Calculated properties

crystal  space group  system  functional  remark  substitution energy [eV]
LiBiF4  I41/a  Cl substituting for F, 1 in 16  PBEsol+D3  doubtful: it includes the strain energy of another functional's geometry  2.3
Ag₆SiSO₈  I4₁/amd  Nb incorporated on the Ag sublattice (Nb(Ag)) (5-fold site), substituted fraction x = 1/12  DFT-r2SCAN  -  -1.9
ilmenite-type LiNbO3  R-3  Bi substituting for Nb, 1 in 8  SevenNet-0 (machine-learned potential)  -  6.7
famatinite-type Cu₃SbSe₄  -  Ir incorporated on the Sb sublattice (Ir(Sb)), substituted fraction x = 1/4  DFT-r2SCAN  -  0.7
BiGaPt₅  P4/mmm  Pb incorporated on the Bi sublattice (Pb(Bi)), substituted fraction x = 1/4  DFT (LDA)  doubtful: it includes the strain energy of another functional's geometry  -0.1
α-Ga2O3  R-3c  Bi substituting for Ga, 1 in 16  DFT-r2SCAN  -  4.1
LaNiIn  P31m  Mg substituting for In, 1 in 9  DFT-PBEsol  -  0.7
La3BiO7  Cmcm  Lu substituting for La (7-fold site), 1 in 12  DFT-r2SCAN  -  -0.1
Hf₃S₅Te  P3m1  Se incorporated on the Te sublattice (Se(Te)), substituted fraction x = 1/4  MACE-MPA-0 (machine-learned potential)  doubtful: it includes the strain energy of another functional's geometry  -0.9
Ga₃Pt₄Sr₂Si  C222  Zn incorporated on the Ga sublattice (Zn(Ga)) (4-fold site), substituted fraction x = 1/9  optB88-vdW  doubtful: it includes the strain energy of another functional's geometry  0.2
Y5Ge6  Cmmm  Sb substituting for Ge (9-fold site), 1 in 18  DFT-r2SCAN  -  0.1
CrSeBr  -  S incorporated on the Se sublattice (S(Se)) in a sheet, substituted fraction x = 1/12  DFT-r2SCAN  -  -0.3
SnGa₂MgAs₄  I4̄2m  Cd incorporated on the Ga sublattice (Cd(Ga)), substituted fraction x = 1/10  SCAN  doubtful: it includes the strain energy of another functional's geometry  0.9
Au₃Pt₂Y₃  P31m  Zr incorporated on the Y sublattice (Zr(Y)), substituted fraction x = 1/9  optB88-vdW  -  0.8
black ZnP₂  -  Br incorporated on the Zn sublattice (Br(Zn)) (site 1 of 2), substituted fraction x = 1/16  SevenNet-0 (machine-learned potential)  -  1.4
Sc₂C  P3̄m1  Si incorporated on the C sublattice (Si(C)), substituted fraction x = 1/9  DFT-r2SCAN  -  2.0
alpha-cristobalite GeO2  P41212  Co substituting for Ge, 1 in 8  DFT-PBEsol  -  4.0
MoTaS₃Te  P2/m  Sb incorporated on the Mo sublattice (Sb(Mo)), substituted fraction x = 1/4  r2SCAN+D3(BJ)  -  3.9
4Hb-TaS2  P63/mmc  Au substituting for Ta (site 1 of 2), 1 in 12  N12  doubtful: it includes the strain energy of another functional's geometry  5.0
NiMn₅S₈  I4̄m2  Fe incorporated on the Mn sublattice (Fe(Mn)) (4-fold site), substituted fraction x = 1/10  MACE-MPA-0 (machine-learned potential)  -  0.6
Sn₄AuK₃  Pmmn  Sb incorporated on the Sn sublattice (Sb(Sn)) (site 2 of 2), substituted fraction x = 1/16  SevenNet-0+D3(BJ) (machine-learned potential)  -  -0.1
GdCoSi3  I4mm  Al substituting for Si (5-fold site), 1 in 15  DFT-PBEsol  -  0.6
FeLi₂SiO₄  Pmn2₁  Cr incorporated on the Fe sublattice (Cr(Fe)), substituted fraction x = 1/4  r2SCAN+rVV10  -  -0.4
Ag2HgGeTe4  I-4  Tl substituting for Hg, 1 in 4  BEEF-vdW  doubtful: it includes the strain energy of another functional's geometry  0.1
SbAsTe₃  Pnma  I incorporated on the Te sublattice (I(Te)) (next to 1 As and 2 Sb), substituted fraction x = 1/24  HSE06+D3(BJ)  doubtful: it includes the strain energy of another functional's geometry  0.1
MoTiC₂  R3̄m  vanadium incorporated on the Mo sublattice, substituted fraction x = 1/7  WC  doubtful: it includes the strain energy of another functional's geometry  -0.9
Al₃RhCa₂  R3̄m  La incorporated on the Ca sublattice (La(Ca)), substituted fraction x = 1/8  DFT-PBEsol  -  -0.2
ZrGe₂O₆  C2/c  Sc incorporated on the Zr sublattice (Sc(Zr)), substituted fraction x = 1/4  DFT-HSE06  doubtful: it includes the strain energy of another functional's geometry  3.3
ordered Hf₀.₇₅Zr₀.₂₅S₀.₂₅Se₁.₇₅  P3m1  Sb incorporated on the Se sublattice (Sb(Se)) (site 7 of 7), substituted fraction x = 1/21  HSE06+D3(BJ)  doubtful: it includes the strain energy of another functional's geometry  3.0
GeS₂  P4₂/nmc  Sc incorporated on the Ge sublattice (Sc(Ge)), substituted fraction x = 1/8  rVV10  -  -2.3
NpSi₃  P4/mmm  Sr incorporated on the Np sublattice (Sr(Np)), substituted fraction x = 1/8  DFT-PBEsol  -  2.0
GaInScN₃  P3̄m1  Pb incorporated on the Sc sublattice (Pb(Sc)), substituted fraction x = 1/8  DFT-PBEsol  -  7.1